compound; case; functional; remark; result
loss of the cyclic CH2CHCHCHCHCH ligand from adsorbed Ru(cyclo-CH2CHCHCHCHCH) to the Ru(10-15) surface, leaving Ru*; -; RPBE//rev-vdW-DF2; DFT didn't follow the whole path; activation energy (E_a) relative to the adsorbed reactant state 1.47 eV
HCOOH* → COOH* + H* on Mo(110) precovered with 5.3 Br/nm²; 1.12 nm² cell; r2SCAN+rVV10//rev-vdW-DF2; "the same calculation in rev-vdW-DF2 missed its lab check on clean surfaces' barriers; the layer rearranges into a higher form than its reference, and a lower one may exist; the barrier may be too high, as the path starts above the reactants' lowest state"; "activation energy (E_a) relative to the adsorbed reactant state 0.46 eV; activation energy of the reverse reaction from the separately adsorbed products 1.14 eV"
surface reaction ScBr* → Sc* + Br* on the Al/Sc-terminated Al3Sc(111) surface; -; r2SCAN+rVV10//rev-vdW-DF2; the same calculation in rev-vdW-DF2 missed its lab check; activation energy (E_a) relative to the adsorbed reactant state 1.15 eV
cyclo[C(C)CHCHCHCH]* + * → cyclo[C(C)CCHCHCH]* + H* over Rh(211); -; rev-vdW-DF2; this method missed its lab check; activation energy (E_a) relative to the adsorbed reactant state 0.82 eV